First-principles data

CoIrHf3Si4 (Cm) was studied in r²SCAN, where its density of states within about 0.2 eV of the Fermi level equals 0.479 states/eV per atom.